Calculated properties

| Crystal | Symmetry | Method | Calculated smallest direct gap [eV] |
|---|---|---|---|
| Al$_{2}$LuYO$_{6}$ | #121 | rVV10+U | 3.767 |